1. amorphous In-Zn mixed oxide with a molar In-to-Zn ratio of 2:1, In atom (bonded to 6 O; 3.79 Å from the defect) at an O vacancy (charge 0; the missing O was bonded to 4 In; nearest metals In at 2.0 Å, In at 2.0 Å, In at 2.5 Å, In at 2.6 Å and In at 3.3 Å): r2SCAN (remark: such values missed their lab check, which had only other elements; a learned potential made the glass; it may ionize in a larger cell; includes a lasting rearrangement of the glass) ¹¹⁵In NMR quadrupolar coupling parameter C_Q 171 MHz, asymmetry parameter η of the electric field gradient tensor 0.71
2. amorphous In-Ga mixed oxide with a molar In-to-Ga ratio of 2:1, In atom (bonded to 5 O; to 6 O without the defect; 2.41 Å from the defect) at an O vacancy (charge 0; the missing O was bonded to 4 In; nearest metals In at 1.8 Å, In at 1.9 Å, In at 2.4 Å, In at 2.5 Å and Ga at 3.5 Å): r2SCAN (remark: such values missed their lab check, which had only other elements; a learned potential made the glass; the sign means little, as η is near 1) ¹¹⁵In NMR quadrupolar coupling parameter C_Q -264 MHz, asymmetry parameter η of the electric field gradient tensor 0.99
3. amorphous 2:3:1 indium-gallium-zinc oxide, In atom (bonded to 5 O; 2.59 Å from the defect) at interstitial H (charge -1; as a hydroxyl; nearest metals In at 2.6 Å, Ga at 2.6 Å, In at 2.7 Å, Ga at 2.8 Å and In at 2.8 Å): HSE06 on r2SCAN geometries (remark: such values missed their lab check, which had only other elements; a learned potential made the glass; metals trap two of the electrons, and in HSE06 such forms are almost never as stable as charge +1; includes a lasting rearrangement of the glass) ¹¹⁵In NMR quadrupolar coupling parameter C_Q 401 MHz
4. non-crystalline In2O3, In atom (bonded to 6 O; 2.82 Å from the defect) at interstitial H (charge +1; as a hydroxyl; nearest metals In at 2.6 Å, In at 2.7 Å, In at 2.8 Å, In at 2.9 Å and In at 2.9 Å): LAK on r2SCAN geometries (remark: such values missed their lab check, which had only other elements; a learned potential made the glass) ¹¹⁵In NMR quadrupolar coupling parameter C_Q 184 MHz
5. amorphous 10:1:1 indium-gallium-zinc oxide, In atom (bonded to 5 O at 2.05 to 2.26 Å), defect-free, quenched sample 7: r2SCAN (remark: such values missed their lab check, which had only other elements; a learned potential made the glass) ¹¹⁵In NMR quadrupolar coupling parameter C_Q 285 MHz, asymmetry parameter η of the electric field gradient tensor 0.55
6. amorphous In-Zn oxide (In:Zn = 5:1), In atom (bonded to 6 O; 3.65 Å from the defect) at an O vacancy holding two H (charge 0; as two H on metals; the missing O was bonded to 3 In; nearest metals In at 1.8 Å, In at 2.3 Å, In at 2.4 Å, In at 3.1 Å and In at 3.3 Å): LAK on r2SCAN geometries (remark: such values missed their lab check, which had only other elements; a learned potential made the glass) ¹¹⁵In NMR quadrupolar coupling parameter C_Q 196 MHz